Computed values

According to optB88-vdW, Nb$_{3}$VAu$_{2}$ [Amm2, orthorhombic] (remark: doubtful: it includes the strain energy of another functional's geometry) has an enthalpy of mixing ΔH$_{mix}$ from the Fmmm end members Nb$_{2}$Au and V$_{2}$Au of 18.36 meV atom⁻¹.